When H at an interstitial site in wollastonite-type calcium metagermanate (at the allowed chemical potentials that minimize its formation energy) is calculated with r2SCAN with HSE06 band edges, the formation energy for EF in the middle of the band gap is 0.18 eV.
When the (211) surface of La2Zr2O7 [Fd-3m] (ending in half a plane of LaZr over 2 O, from the bulk band edges) is calculated with DFT-HSE06, the E_vac − E_CBM is 0.79 eV.
When Dy at the Mg position in ordered MgTe0.5S0.5 [P3m1] (Wyckoff site 1a, x = 0, y = 0, z = 0) is calculated with r2SCAN+rVV10 with HSE06 band edges (remark: further charges may be stable), the photoluminescence linewidth at 300 K for recombination of a valence-band hole with the defect in charge state 0 is 0.39 eV.
We ran DFT-r2SCAN on gold dissolved at low concentration in C49-titanium disilicide (remark: it replaces Si) and found that its solution energy at the solubility limit is 0.20 eV and its change in volume on solute incorporation is 5.3 Å³ per solute atom.